When the band of the bend of OH bonded to three Zn (the lower in wavenumber of 2 such; one mode per cell) at the reacting site before the step O-H* + HfCl4 → O-HfCl3* + HCl on hydroxylated wurtzite ZnO(0001) (5.6 bridging OH/nm²) (1.1 nm² per periodic cell) is calculated with r²SCAN+rVV10 (remark: such values missed their lab check in r2SCAN+rVV10; the slab has an unscreened polarization field; less sure, as it couples to atoms that were held), the wave number (harmonic) is 437 1/cm and the ν̃_harm with H replaced by ²H is 345 1/cm. When the dissociation of Rh(CH₂CHCH₂)₃* into Rh(CH₂CHCH₂)₂* and CH₂CHCH₂* on the Rh(211) surface precovered with CH₂CHCH₂ at 2.2 nm⁻² (slab cell with a surface area of 1.78 nm²) is calculated with RPBE//rev-vdW-DF2 (remark: no saddle, as the path falls straight to the products; the reactant is unbound in this method, so this means little), the ΔE_max of the proposed path vs. adsorbed reactant is 0.17 eV. We ran r²SCAN on HSE06 geometries on As on N's site next to Fe on Ga's site in wurtzite GaN (P63mc) (charge -1, spin 2, about C1 symmetry, nucleus: Ga with 4 N at 1.94 to 1.95 Å, 4.64 Å from the atom with the most spin) and found that its CQ(⁶⁹Ga) is 1.70 MHz and its integrated spin magnetization in the atom's Voronoi volume is 0.010 electrons. When the reaction CHCCHCHC* → CCHCHCC* + H* on Al/Cu-terminated η2-CuAl(001) (axes b < c < a) is calculated with r²SCAN+rVV10//rev-vdW-DF2 (remark: the same calculation in rev-vdW-DF2 missed its lab check), the activation energy (Ea) relative to the adsorbed reactant state is 1.22 eV. When a Si atom (bonded to 1 H at 1.49 Å and 3 Si at 2.35 to 2.38 Å; 4.2 Å from the defect's centre; 0.9 Å into the Si from the interface) at interstitial H (charge +1; 0.1 Å into the amorphous SiO2 from the interface) in a stack of (110)Si/SiO₂ structure is calculated with r²SCAN ΔSCF on HSE06 geometries (remark: atoms' shifts narrowly missed their lab check; one small model of the interface; atoms move off their sites; the frozen core made Si's shifts 12% too large in test molecules), the ΔEB(Si 2p) relative to the same atom in the defect-free system is 0.41 eV. When the first intermediate species in the mechanism by which HF₂⁻ splits the Ge–Si linkage of Ge(SiH₃)(OH)F–SiH₃ (a molecular cluster model of SiGe) in water (3 further explicit waters, etchant at 1 mol/L, associative path; at this point: adduct) is calculated with B3LYP-D4/C-PCM, the length of the Ge–Si bond to the leaving group is 2.398 Å. When atomic Al adsorbed on Al/Rh-terminated RhAl(110) precovered with 4.9 AlCl per nm² (slab cell with a surface area of 1.01 nm²) is calculated with rev-vdW-DF2 (remark: this method missed its lab check on clean surfaces), the formation energy, Al(s) reference is -0.22 eV and the change in adsorption energy relative to the clean surface (positive = weaker binding) is 0.38 eV. When a Zn atom (bonded to 4 O; 3.37 Å from the defect) at an O vacancy with two H 3.4 and 5.8 Å away (charge +2; as one H on metal and a hydroxyl; the missing O was bonded to 2 Ga and 1 Zn; the metals nearest to the vacant site are Ga at 1.7 Å, Ga at 2.0 Å, Zn at 2.2 Å, Ga at 3.3 Å and Zn at 3.4 Å) in a-GaZnO (Ga:Zn = 2:1) is calculated with LAK on r²SCAN geometries (remark: such values missed their lab check; a learned potential made the glass; includes a lasting rearrangement of the glass), the zinc-67 quadrupolar coupling C_Q is -24.4 MHz. When the gas-phase protolysis Pt(CH3)2(cod) + (CH3)2NNH2 → Pt(CH3N(CH3)NH)(CH3)(cod) + CH4 (cod: 1,5-cyclooctadiene) is calculated with ωB97X-D3(BJ), the newly formed Pt–N bond distance in product 1 is 1.97 Å, the Mayer bond order of the new Pt-N bond in the first product is 0.82, the partial atomic charge (Hirshfeld) on Pt in product 1 is 0.41 e, the distance between the newly bonded H and C atoms in the second product is 1.10 Å and the H-C Mayer BO (bond formed, product 2) is 1.00. We ran RPBE//r²SCAN+rVV10 on the reaction O-Cu(hfac)* + H2 → O-CuH* + Hhfac (co-reactant's ligand exchange; following O-H* + Cu(hfac)2 → O-Cu(hfac)* + Hhfac; the grafted Cu is bonded to one O of the surface) on hydroxylated α-cristobalite SiO₂(101) with 4.9 single silanols per nm² (in-plane supercell area 1.63 nm²) (remark: not checked against measurements) and found that its E_ads before reaction (negative = bound) is 0.08 eV, its reaction energy ΔE, separated reactants → separated products is 0.70 eV, its product-complex energy relative to the separated reactants (products adsorbed, not yet desorbed) is 1.06 eV and its desorption energy E_des (gaseous product) is -0.36 eV. When the band of the symmetric C-H stretch of CH3 bonded to N (2 modes per cell) at the reacting site after the step SiMe2(NMe2)2 → SiMe2(NMe2)* + NMe2* on bare α-Al₂O₃(0001) slab (1.4 nm² per periodic cell) is calculated with DFT (PBEsol) (remark: not checked against measurements; other bonds also changed, which the equation doesn't show; the product may have lower forms; rough, from few k-points), the IR intensity per cell summed over both in-plane directions is 19 km/mol. We ran PBEsol ΔSCF on r²SCAN+rVV10 geometries on a surface Mo atom (bonded to 10 Mo, and to Br of the adsorbate; level with the adsorbate-free surface's top heavy atom; one of 9 alike) beside reacted SiBr4 (split into BrSi (on Mo) and 3 × Br (on Mo)) on Mo(110) (clean surface) (at a coverage of 0.89/nm²) (remark: its lab check passed, but had no case like this; other products may be lower) and found that its Mo 3d5/2 core-level binding energy relative to EF (calibrated against one experimental peak) is 227.73 eV and its EB(Mo 3d5/2) − EB(substrate Mo 3d5/2) is -0.16 eV. We ran DFT (PBEsol) on interstitial Fe in β-Si3N4 (P63/m) (neutral, 2 unpaired electrons) and found that its Fe-N bond length (6 nearest N atoms) is 2.46 Å. We ran harmonic transition-state theory on optB88-vdW//rev-vdW-DF2 on the elementary step CH₄* → CH₃* + H* on the CH₃-precovered (7.8 per nm²) Si-terminated NbSi₂(101̄2) surface (slab cell with a surface area of 1.53 nm²) (remark: the same calculation in rev-vdW-DF2 missed its lab check on clean surfaces' barriers; the surface itself rearranges; the layer rearranges into a higher form than its reference, and a lower one may exist; may include a further rebuilding of the surface) and found that its base-10 logarithm of the per-site reverse rate constant in s⁻¹ at 300 °C and unit coverages is 5.8. When Y on Hf's site in HfZrO4 (Pc) (polar orthorhombic phase, Hf and Zr in alternate (001) planes, charge +1, spin 1, about C1 symmetry, nucleus: O with 2 Hf at 2.06 to 2.12 Å and 1 Zr at 2.19 Å, 2.72 Å from the atom with the most spin) is calculated with HSE06 hybrid DFT (remark: a lower, rearranged state exists; the defect's images may have set the spin's place), the smallest-magnitude principal value of the ¹⁷O hyperfine tensor is 0.42 MHz, the ¹⁷O principal hyperfine coupling constant (middle by magnitude) is 0.57 MHz, the largest-magnitude principal value of the ¹⁷O hyperfine tensor is -9.30 MHz and the core-polarization contribution to the ¹⁷O isotropic hyperfine coupling constant is 2.71 MHz. We ran HSE06 hybrid DFT on an O vacancy near the interface of orthorhombic Hf₀.₅Zr₀.₅O₂(100) on amorphous Al₂O₃ (0.1 Å into the orthorhombic Hf0.5Zr0.5O2 from interface 2, total charge +1, reaction: H in the O vacancy → the vacancy + H on a nearby anion) (remark: one path at one site in one model; the products have a lower arrangement; not checked against measurements) and found that its Ea,rev is 0.54 eV.